DFT results

Q: What does r²SCAN give for Li in an interstitial position in CsC2N5 (C2/c, No. 15)?
A: The interstitial lithium binding energy is 0.04 eV, the insertion voltage for a single Li atom is 0.04 V, the volume occupied by a single inserted Li atom is 5.0 Å³ and the ΔM_tot of the cell on adding one Li atom is 1 μB.

Task: estimate the r²SCAN result for interstitial Li in Gd3Y5O12 (P1).
Answer: interstitial lithium binding energy -0.95 eV, insertion voltage for a single Li atom -0.95 V, volume occupied by a single inserted Li atom 5.8 Å³ and ΔM_tot of the cell on adding one Li atom 1 μB

Q: What does r²SCAN give for Li in an interstitial position in α-PbO2?
A: The interstitial lithium binding energy is 3.74 eV, the insertion voltage for a single Li atom is 3.74 V, the volume occupied by a single inserted Li atom is 10.6 Å³ and the ΔM_tot of the cell on adding one Li atom is 0.00 μB.

Task: estimate the r²SCAN result for interstitial Li in MgSi23 (Pm-3n).
Answer: interstitial lithium binding energy 0.14 eV, insertion voltage for a single Li atom 0.14 V, volume occupied by a single inserted Li atom -0.3 Å³ and ΔM_tot of the cell on adding one Li atom 0.00 μB